First-principles data

Formula  Space group  System  Method  Remark  Result
HfCpCl adsorbed on Si-terminated HfSi(210) (axes b < c < a)  -  -  r2SCAN+rVV10//rev-vdW-DF2  the same calculation in rev-vdW-DF2 missed its lab check  formation energy (against Hf(s), CH4(g), HCl(g) and H2(g)) 2.11 eV
Ge at the Σ11 (113)[1-10] symmetric tilt grain boundary in fcc Rh  -  substituting for Rh 1.3 Å from the boundary plane, one solute atom per 0.84 nm²  r²SCAN  this method missed its lab check  segregation energy from a substitutional site in bulk Rh (negative if bound) -0.30 eV
NF₃ on Si(110) terminated by one H atom per surface Si atom  -  coverage 0.80 per nm², intact  ωB97M-V//r2SCAN+rVV10  not checked against measurements; at best metastable, as a reacted form is lower in r2SCAN+rVV10  adsorption energy (negative if bound) -0.16 eV
SiH₃CH₃* on CO-precovered Si-terminated t-WSi₂(112) (9.6 CO per nm²)  -  1.24 nm² cell  rev-vdW-DF2  the surface itself rearranges; the layer rearranges into a lower form than its reference; the layer has a lower arrangement that the search missed; the search may have missed a lower arrangement of the layer; may include a further rebuilding of the surface; the layer is metastable  C-H bond length within the adsorbate 1.10 Å; C-Si bond length within the adsorbate 1.87 Å; longest Si-H bond length within the adsorbate 1.54 Å
pristine monoclinic HfO₂(1̄11) slab after adding 3.1 HCl per nm² as adsorbate  -  1.31 nm² cell  HSE06//r2SCAN+rVV10  a rebuilt layer, which a real surface needn't reach  shift of the vacuum level from the unmodified surface (against the potential deep in the slab) 0.29 eV
amorphous In-Zn oxide (In:Zn = 1:2)  -  O atom (bonded to 1 In and 3 Zn; 3.75 Å from the defect) at an O vacancy (charge +2; the missing O was bonded to 1 In and 3 Zn; nearest metals Zn at 1.8 Å, In at 2.5 Å, Zn at 2.5 Å, Zn at 2.6 Å and In at 3.3 Å)  r²SCAN  not checked against measurements; a learned potential made the glass; includes a lasting rearrangement of the glass; without the cell's charged background, about 0.2 eV higher per unit of positive charge; with the core hole its sign may differ  initial-state O 1s binding-energy shift (relative to its element's mean in the defect-free film) 0.24 eV; initial-state O 1s binding-energy shift (relative to the same atom without the defect) 0.03 eV
α-quartz SiO₂  P3₂21, no. 154  Hf dopant on a Si site next to F at an interstitial site, in its lowest form at each charge  r²SCAN  not checked against measurements  lowest principal value of the elastic dipole (positive if it expands the crystal) (charge -1, Fermi level at the valence band top) 4.8 eV; middle principal value of the elastic dipole (positive if it expands the crystal) (charge -1, Fermi level at the valence band top) 8.5 eV; highest principal value of the elastic dipole (positive if it expands the crystal) (charge -1, Fermi level at the valence band top) 16.4 eV
bare Pt(111) surface  -  surface Pt atom (bonded to 9 Pt, and to Si of the adsorbate; 0.1 Å above the adsorbate-free surface's top heavy atom) beside the adsorbed product of the step SiH4 → SiH3* + H*, coverage 0.94 per nm²  r2SCAN+rVV10  the program warned about the relaxation's electronic state; the product may have lower forms  shortest bond length Pt-Pt 2.76 Å; longest bond length Pt-Pt 2.88 Å; bond length Pt-Si (to the adsorbate) 2.31 Å
a-Ga-Zn-O (cation ratio Ga:Zn = 1:2)  -  O atom (bonded to 1 Ga and 3 Zn; 2.89 Å from the defect) at an O vacancy holding two H (charge +2; as one H on metal and a hydroxyl; the missing O was bonded to 4 Zn; nearest metals Zn at 1.8 Å, Zn at 1.9 Å, Zn at 2.1 Å, Zn at 2.4 Å and Zn at 3.4 Å)  LAK on r2SCAN geometries  such values missed their lab check; a learned potential made the glass  quadrupole coupling C_Q of ¹⁷O 3.48 MHz
Si₀.₅Ge₀.₅(100)-(2×1), with one F on each dimer atom  -  etch step (*Si)2(*SiF)GeF + HF(g) → (*Si)2GeF2 + *SiHF (HF breaking the Ge-Si dimer bond), at a site where one Ge atom starts bonded to F at 1.74, Si at 2.40, Si at 2.41, Si at 2.46 Å, 1.22 nm² cell  RPBE//r2SCAN+rVV10  not checked against measurements; one random arrangement of the alloy  adsorption energy before reaction (negative if bound) -0.11 eV
amorphous In-Ga-Zn oxide (In:Ga:Zn = 2:1:3)  -  O atom (bonded to 4 In; 3.92 Å from the defect) at an O vacancy (charge +2; the missing O was bonded to 2 In and 1 Zn; nearest metals Zn at 2.1 Å, In at 2.4 Å, In at 2.8 Å, Zn at 3.1 Å and Zn at 3.1 Å)  HSE06 on r2SCAN geometries  such values missed their lab check; a learned potential made the glass; includes a lasting rearrangement of the glass  quadrupole coupling C_Q of ¹⁷O -1.57 MHz
bilayer of α-In2Se3-type In2S3 (fourfold side up) on α-In2Se3-type In2S3 (fourfold side down) in AbBcA AcBbA stacking  -  at +2% biaxial strain, sites lettered from the bottom, anions in capitals  LDA  not checked against measurements  energy relative to AbBcA BaCcB stacking 99.90 meV per unit cell; interlayer spacing between the facing atomic planes 3.665 Å
aqueous conversion of [Ca(C2HO4)(H2O)6]⁺ (dodecahedral, singlet, ligand bound by 2 carboxyl O, protonated at carboxyl O) to [Ca(C2HO4)(H2O)5]⁺ (pentagonal bipyramidal, singlet, ligand bound by 2 carboxyl O, protonated at carboxyl O)  -  balanced by liquid water; ligand, in any protonation state: oxalate  PBE0-D3(BJ)/SMD//B3LYP-D4 with no outer waters  not checked against measurements  standard Gibbs energy change at 25 °C -4.4 kJ/mol
wurtzite CdSe  P63mc  Re on Cd's site  DD-RSH-CAM  spin-orbit coupling matters here, and is left out; less sure for a partly filled d or f shell  transition level above valence band (+3/+2) 0.38 eV; transition level below conduction band (+3/+2) 1.72 eV; transition level above valence band (+2/+1) 0.74 eV; transition level below conduction band (+2/+1) 1.36 eV; transition level above valence band (+1/0) 1.25 eV; transition level below conduction band (+1/0) 0.86 eV
clean anatase TiO₂(101) surface  -  Si atom (bonded to 2 H and 2 Cl) of intact adsorbed SiH2Cl2, coverage 0.86 per nm²  HSE06 ΔSCF on r2SCAN+rVV10 geometries  not checked against measurements; at best metastable, as a reacted form is lower  core-level Si 2p3/2 binding-energy shift (relative to Si bonded to 2 H and 2 Cl in gaseous SiH2Cl2) -0.42 eV
LaF₃ (0001) surface  -  ligand transfer F* + AlCl3 → Cl* + AlFCl2, which hands Cl to a top La atom (originally bonded to 9 F), 1.33 nm² cell  ωB97M-V//r2SCAN+rVV10  not checked against measurements  adsorption energy before reaction (negative if bound) -2.31 eV; reaction energy (from the separated reactants to the separated products) -0.45 eV; reaction energy (from the separated reactants to the adsorbed products, before desorption) -2.91 eV; desorption energy of the gaseous product 2.46 eV
amorphous InGaZnO4 with 6.9 OH per nm²  -  band of the O-H stretch of hydrogen-bonded OH bonded to Ga and In (one mode per cell) at the reacting site before the step O-ZrCl3* + H2O → O-ZrCl2(OH)* + HCl (earlier: ZrCl4 binds at O-H and loses Cl as HCl), 1.2 nm² cell  GGA-PBEsol  not checked against measurements; one small patch, and a learned potential made the glass; other bonds also changed, which the equation doesn't show; rough, from few k-points  infrared intensity (per cell, summed over both in-plane directions) 2200 km/mol
wurtzite GaN with Zn on 25% of the cation sites and Ge on 25% of the cation sites  -  stress-free, one quasi-random Ga24Zn12Ge12N48 cell, single domain  r2SCAN+rVV10  -  clamped-ion piezoelectric constant e33 -0.88 C/m²; internal-strain part of the piezoelectric constant e33 1.57 C/m²; clamped-ion elastic constant C33 454 GPa
the reaction AlHCl* → AlCl* + H* on Al-terminated Ni2Al3(10-11)  -  -  RPBE//rev-vdW-DF2  -  activation barrier from the adsorbed reactant 0.37 eV
the reaction HI* → H* + I* on Ir(111) precovered with 1.9 (MeCp) per nm²  -  1.61 nm² cell  harmonic transition-state theory on rev-vdW-DF2  this method missed its lab check on clean surfaces' barriers; any barrier to entering the layer is left out; the saddle is mainly another motion than the bond's breaking  log10 of the reaction probability per collision from the gas (300 °C, if the layer doesn't block it) -0.2
c-BAs  -  P at an interstitial site, charge +1, no free-carrier scattering, 1e20 defects/cm³  r2SCAN + T-matrix and Boltzmann transport  this method missed its lab check on dopants that give free carriers  lattice thermal conductivity at 200 K 98.5 W/(m K); lattice thermal conductivity at 400 K 79.2 W/(m K); lattice thermal conductivity at 600 K 68.6 W/(m K)
reaction Mo(CH2CHCH2)Cp(CO)2(g) + 7 N2H4(g) → Mo(s) + CH3CHCH2(g) + 5 HCN(g) + 2 CO(g) + 9 NH3(g)  -  -  CCSD(T) with measured sublimation enthalpies  -  reaction enthalpy at 298 K -5.28 eV
β-Ga₂O₃  -  Li dopant on a Ga site next to a Zr dopant on a Ga site, charge 0, spin 1/2, on the Ga site with 4 O at a mean 1.84 Å and the Ga site with 6 O at a mean 2.00 Å, about C1 symmetry, nucleus: Ga with 4 O at 1.81 to 1.89 Å, 1.89 Å from the atom with the most spin  DD-PBE0 on HSE06 geometries  the isotropic part lacks core polarization  isotropic ⁶⁹Ga hyperfine coupling a -81.1 MHz; axial ⁶⁹Ga hyperfine coupling b (A∥ = a + 2b) 1.40 MHz
near-interface arsenic vacancy at the Al₂O₃/In₀.₅Ga₀.₅As(001) interface with cation termination  -  4.9 Å into the In0.5Ga0.5As from interface 1, the upper cation-terminated (001) face of In0.5Ga0.5As against Al2O3, at a site bonded to 2 Ga + 2 In  HSE  one site in one model; one charge is only metastable; includes a wider rearrangement of the stack; not converged with the cell's size; this method missed its lab check  transition level above valence band of In0.5Ga0.5As (0/-1) 0.70 eV; transition level below conduction band of In0.5Ga0.5As (0/-1) -0.18 eV; transition level above valence band of amorphous Al2O3 (0/-1) 3.09 eV; transition level below conduction band of amorphous Al2O3 (0/-1) 2.35 eV
Mg₃CdTe₄  P4̄3m, no. 215  Si dopant on a Te site, an ordered alloy  DD-RSH-CAM  -  zero phonon line (hole capture at charge -1) 1.72 eV; relaxation energy (hole capture at charge -1) 0.48 eV; mean phonon energy (hole capture at charge -1) 25 meV; lower bound on the Huang Rhys factor (hole capture at charge -1) 19.2; classical barrier to nonradiative capture (hole capture at charge -1) 0.79 eV; emission peak if radiative (hole capture at charge -1) 1.23 eV
amorphous In-Ga-Zn oxide (In:Ga:Zn = 4:1:1)  -  O atom (neighbours In at 2.14 Å (which has 6 O), In at 2.18 Å (6 O), In at 2.24 Å (5 O), In at 2.40 Å (5 O)), defect-free, quenched sample 7, rearranged to a lower form, 1 eV broadening, energy scale calibrated to ZnO's measured peak  r2SCAN with a full core hole  such values missed their lab check; a learned potential made the glass  onset of the O K-edge absorption (where the cross-section reaches 0.25 Mb) 531.48 eV; centroid of the O K-edge absorption (over 528 to 548 eV) 537.97 eV; peak energy of the O K-edge absorption (1st of 3 peaks) 533.4 eV; peak energy of the O K-edge absorption (2nd of 3 peaks) 536.5 eV; peak energy of the O K-edge absorption (3rd of 3 peaks) 538.7 eV
Ni2Si  Pnma  Na migration by the vacancy mechanism, on Ni's site, paired with a vacancy of Ni, axes b < a < c  PBEsol on r2SCAN geometries  not checked against measurements  solute-vacancy binding energy (positive if they attract) 0.32 eV
Ru  P6₃/mmc, no. 194  substitutional Al-Ti pair (both on Ru sites), 96-site supercell, 3.77 Å apart, on lattice sites 3.79 Å apart, sharing 4 host neighbours  r²SCAN  -  change in the relaxation volume on pairing 0.0 Å³; largest displacement of a host atom 0.05 Å; Bader charge of Al 2.00 e; shortest Al-Ru distance 2.66 Å; displacement of Al off the lattice site 0.02 Å; Bader charge of Ti 1.43 e
amorphous In-Ga-Zn oxide (In:Ga:Zn = 1:4:1)  -  O atom (bonded to 3 Ga at 1.85 to 2.09 Å) (the higher in coupling of 2 such), defect-free, quenched sample 8  r²SCAN  such values missed their lab check; a learned potential made the glass  quadrupole coupling C_Q of ¹⁷O 4.37 MHz; field-gradient asymmetry η 0.28
Ta2C  P-3m1  Hf migration by the vacancy mechanism, on Ta's site, paired with a vacancy of Ta  r²SCAN  this method missed its lab check  activation energy of diffusion at a fixed vacancy concentration 3.30 eV
a-In-Ga-O (cation ratio In:Ga = 2:1)  -  In atom (bonded to 6 O; 2.70 Å from the defect) at interstitial H (charge -1; as a hydroxyl; nearest metals Ga at 2.4 Å, In at 2.7 Å, In at 2.8 Å, Ga at 2.8 Å and In at 3.0 Å)  HSE06 on r2SCAN geometries  such values missed their lab check, which had only other elements; a learned potential made the glass; it may ionize in a larger cell; metals trap two of the electrons, and in HSE06 such forms are almost never as stable as charge +1  quadrupole coupling C_Q of ¹¹⁵In 308 MHz
diffusion of subsurface P toward the Ni/Si-terminated NiSi(111) surface  -  axes b < a < c, 1.3 P atoms/nm², from its most stable site up to 2.15 Å deep to that on the surface  RPBE on rescaled rev-vdW-DF2 geometries  not checked against measurements; metastable, as a structure with a displaced host atom lies over 1 eV lower; the saddle leads to a state with a displaced host atom; not the effective barrier, as the route passes a lower minimum that would trap the atom  energy of the saddle point relative to the starting site (without zero-point energy) 0.03 eV